Calculated properties

1. Cr₃CoBe₃B₂ (space group P6̄2m): DFT (PBEsol) compression modulus 241 GPa
2. Mn₅GeO₁₂ (space group Cmmm): DFT (r2SCAN) compression modulus 255 GPa
3. 2H-WS2 (space group P63/mmc): r²SCAN+D4 compression modulus 58 GPa; vs expt.: bulk modulus = 61 GPa
4. Lu₂IBr₅ (space group R3m): DFT (r2SCAN) compression modulus 6 GPa